{"compound": "a Si dangling bond (backed by three C) near the interface of SiO2 on the polar faces of 4H-SiC (model 2)", "system": "0.8 Å into the 4H-SiC from interface 1, the Si face, (0001), of 4H-SiC against SiO2", "method": "HSE06 hybrid DFT", "remark": "one site in one model; this method failed its lab check", "E_vert(0 → -1) − EV in 4H-SiC [eV]": 3.48, "structural relaxation energy after vertical charging, q = 0 to q = -1 [eV]": 0.55, "E_vert(-1 → 0) − EV in 4H-SiC [eV]": 2.13, "structural relaxation energy after vertical charging, q = -1 to q = 0 [eV]": 0.79, "1D configuration coordinate offset ΔQ, charge states 0/-1 [amu^½ Å]": 1.7}